First-principles data

Within RPBE on r2SCAN geometries, an extra La atom in amorphous Hf41Si11N48 (relaxed from the largest voids, mean over sites) (remark: the same calculation in r2SCAN missed its lab check; a learned potential made the glass; single hops understate the barrier to diffusion) is found to have an energy barrier of the most facile single hop of 1.84 eV and a solution energy at the transition state of the lowest-barrier hop (bulk La reference) of 1.78 eV.

Within RPBE on r2SCAN geometries, an In atom inserted into amorphous Ta4N (relaxed from the largest voids, site-averaged) (remark: the same calculation in r2SCAN missed its lab check; a learned potential made the glass; single hops understate the barrier to diffusion) is found to have an energy barrier of the most facile single hop of 1.97 eV and a solution energy at the transition state of the lowest-barrier hop (bulk In reference) of 2.83 eV.